Computed values

With DFT (PBEsol), we obtain for Bi$_{2}$CrKO$_{7}$ (#5) (remark: doubtful) a density of states N(E) averaged over approximately E$_{F}$ ± 0.4 eV of 0.415 states/eV per atom.

With optB88-vdW, we obtain for NbWMo2Se8 (Pmm2) (+1.6% biaxial strain in the (010) plane, other dimensions held) (remark: doubtful) a density of states N(E) averaged over approximately E$_{F}$ ± 0.4 eV of 0.259 states/eV per atom.

With PBE+D3(BJ), we obtain for Al$_{3}$B$_{3}$N$_{5}$P (#38) a density of states N(E) averaged over approximately E$_{F}$ ± 0.4 eV of 0.104 states/eV per atom.

With DFT (PBEsol), we obtain for Pt3PdSi2 (Amm2) (+1% biaxial strain in the (010) plane) a density of states N(E) averaged over approximately E$_{F}$ ± 0.4 eV of 0.187 states/eV per atom, a ΔE vs. the undeformed cell of 1.580 meV per atom and a mean in-plane normal stress in the tension-positive convention of 1.612 GPa.

Calculations on Mn$_{2}$AsCl (#8) (keeping the Mn$_{2}$PCl lattice) with r²SCAN+rVV10 yield a density of states N(E) averaged over approximately E$_{F}$ ± 0.4 eV of 0.466 states/eV per atom and a highest spin magnetic moment among all atomic sites of 3.699 μ_B.

Calculations on MoW$_{2}$NbS$_{8}$ (#25) (+2% (010) biaxial strain) with PBE+D3(BJ) yield a density of states N(E) averaged over approximately E$_{F}$ ± 0.4 eV of 0.223 states/eV per atom, a ΔE vs. the undeformed cell of 11.60 meV per atom and a mean in-plane normal stress in the tension-positive convention of 5.172 GPa.

With optB88-vdW, we obtain for Nb$_{4}$S$_{3}$Se$_{4}$Te (#156) a density of states N(E) averaged over approximately E$_{F}$ ± 0.4 eV of 0.780 states/eV per atom.

Calculations on Ti$_{2}$CN (#156) (+2.4% strain along [0001], no Poisson relaxation) with DFT-LDA yield a density of states N(E) averaged over approximately E$_{F}$ ± 0.4 eV of 0.324 states/eV per atom.

With AM05, we obtain for Y2HgP2Br2 (R3m) (remark: doubtful) a density of states N(E) averaged over approximately E$_{F}$ ± 0.4 eV of 0.167 states/eV per atom.

Calculations on PdAuMn$_{2}$ (#47) with r2SCAN meta-GGA yield a density of states N(E) averaged over approximately E$_{F}$ ± 0.4 eV of 0.419 states/eV per atom and a highest spin magnetic moment among all atomic sites of 4.131 μ_B.

With DFT (PBEsol), we obtain for CrTi$_{6}$C$_{4}$Al (#187) (+0.5% (0001) biaxial strain) a density of states N(E) averaged over approximately E$_{F}$ ± 0.4 eV of 0.455 states/eV per atom, a spin polarisation in the vicinity of the Fermi level of 4.45 % and a highest spin magnetic moment among all atomic sites of 2.562 μ_B.

With DFT (PBEsol), we obtain for Al$_{6}$Ir$_{5}$Rh (#123) (keeping the RhCo$_{5}$Al$_{6}$ lattice) a density of states N(E) averaged over approximately E$_{F}$ ± 0.4 eV of 0.182 states/eV per atom.

Calculations on bismuth-I with PW91 (remark: doubtful) yield a density of states N(E) averaged over approximately E$_{F}$ ± 0.4 eV of 0.164 states/eV per atom.

Calculations on WCoGe (P-62m) (spins alternating (0001) planes) with LDA (VWN) yield a density of states N(E) averaged over approximately E$_{F}$ ± 0.4 eV of 1.142 states/eV per atom and a highest spin magnetic moment among all atomic sites of 0.000 μ_B.

With DFT (PBEsol), we obtain for Ni$_{7}$PtGe$_{7}$Si (#8) (-0.8% (001) biaxial strain) a density of states N(E) averaged over approximately E$_{F}$ ± 0.4 eV of 0.296 states/eV per atom, a ΔE vs. the undeformed cell of 1.075 meV per atom and a mean in-plane normal stress in the tension-positive convention of -1.669 GPa.

With DFT-LDA, we obtain for Ge$_{7}$C (#12) (+2.25% (001) biaxial strain) a density of states N(E) averaged over approximately E$_{F}$ ± 0.4 eV of 0.111 states/eV per atom, a ΔE vs. the undeformed cell of 11.07 meV per atom and a mean in-plane normal stress in the tension-positive convention of 3.767 GPa.

Calculations on Hf2ZrNbS8 (P-3m1) (-3% biaxial strain in the (0001) plane, other dimensions held) with PBE+D3(BJ) yield a density of states N(E) averaged over approximately E$_{F}$ ± 0.4 eV of 0.205 states/eV per atom, a ΔE vs. the undeformed cell of 22.34 meV per atom and a mean in-plane normal stress in the tension-positive convention of -5.934 GPa.

Calculations on V2S3Se (P-6m2) (P-6m2 order with 20% unlike pairs) with r2SCAN meta-GGA yield a density of states N(E) averaged over approximately E$_{F}$ ± 0.4 eV of 0.237 states/eV per atom, a spin polarisation in the vicinity of the Fermi level of -24.31 % and a highest spin magnetic moment among all atomic sites of 0.935 μ_B.

With WC, we obtain for Au$_{3}$Ba$_{2}$Sb$_{3}$O$_{8}$ (#155) a density of states N(E) averaged over approximately E$_{F}$ ± 0.4 eV of 0.376 states/eV per atom.

With DFT (PBEsol), we obtain for Ru$_{2}$SnPb$_{3}$O$_{9}$ (#123) (+1.5% (110) biaxial strain) (remark: doubtful: the average over energy may be far from the value at the Fermi level itself, and can even change the other way) a density of states N(E) averaged over approximately E$_{F}$ ± 0.4 eV of 0.389 states/eV per atom and a spin polarisation in the vicinity of the Fermi level of -16.33 %.

With PW91, we obtain for FeCo (#12) a density of states N(E) averaged over approximately E$_{F}$ ± 0.4 eV of 0.884 states/eV per atom, a spin polarisation in the vicinity of the Fermi level of -46.99 % and a highest spin magnetic moment among all atomic sites of 2.626 μ_B. In the lab, FeCo (Pm-3m) shows an ordered moment of 2.9 μB (for Fe).

Calculations on MoWN$_{2}$ (#44) (uniaxially strained by +1.2% along [010]) with DFT (PBE) yield a density of states N(E) averaged over approximately E$_{F}$ ± 0.4 eV of 0.562 states/eV per atom, a ΔE vs. the undeformed cell of 2.490 meV per atom and a stress along the uniaxial loading direction (positive for tension) of 6.474 GPa.

Calculations on Al$_{5}$V$_{2}$ (#127) (+0.5% (001) biaxial strain) with DFT (PBEsol) yield a density of states N(E) averaged over approximately E$_{F}$ ± 0.4 eV of 0.603 states/eV per atom, a ΔE vs. the undeformed cell of 0.760 meV per atom and a mean in-plane normal stress in the tension-positive convention of 1.391 GPa.

With DFT-LDA, we obtain for VTa$_{3}$C$_{4}$ (#65) a density of states N(E) averaged over approximately E$_{F}$ ± 0.4 eV of 0.381 states/eV per atom.